compound & system & method & remark & specific resistance added to the clean boundary's [fΩ m²] \\
\hline
Sc substituting for Al at the asymmetric 35.4° grain boundary (1 -4 1)/(-11 -4 5) (Σ27) in L12 Al3Sc & lowest arrangement found, 1.88 antisite atoms per nm² & PBEsol + Landauer transport & the same calculation in r2SCAN missed its lab check on pure metals' clean boundaries; includes any change in the boundary's own structure & 0.113 \\